Computed values

Q: What does RPBE//rev-vdW-DF2 give for the H2O(a) + O(a) → 2 OH(a) step at the cobalt (0001) surface (remark: a lower minimum lies just before the saddle)?
A: The transition-state energy relative to the separately adsorbed reactants is 0.40 eV.

Q: What does optB88-vdW//rev-vdW-DF2 give for Si3H8_ads + Cl_ads → SiH3SiH2SiH2_ads + HCl_ads on the Si termination of hexagonal MoSi2(10-11) (remark: the same calculation in rev-vdW-DF2 missed its lab check; a lower path, on which other bonds change too, may exist)?
A: The transition-state energy relative to the separately adsorbed reactants is 1.83 eV.